crystal	space group	system	method	remark	result
intermetallic Na₂PdAuPb₂	F222	-	r2SCAN	-	computed electronic band gap 0.00 eV
rhombohedral BiAlO3	R3c	-	PBEsol	doubtful: it includes the strain energy of another functional's geometry	ΔH_f -2.14 eV/atom
intermetallic RhPt	P4/mmm	(110) surface, 5.8 Å thick film	revPBE	-	electronic density of states near the Fermi level (within about 0.2 eV) 1.836 states/eV per atom
zinc-blende tin carbide	F-43m	-	r2SCAN	-	a 5.051 Å; mass per unit volume 6.737 g/cm^3; avg. NN distance r_NN 2.187 Å; minimum interatomic distance excluding H atoms 2.187 Å